Compound  Symmetry  Case  Functional  Volume [Å³/atom]
ordered Ge₀.₂Si₀.₈C  R3m, #160  5 GPa  GFN1-xTB (tight binding)  11.4
ordered Si₀.₅Ge₀.₅  R3̄m, #166  -  rev-vdW-DF2  22.0
La2TiScO6  P4/mmm  -  MACE-MPA-0 (machine-learned potential)  12.9
Ta₃Li  Pm3̄n, #223  -  optB86b-vdW  17.0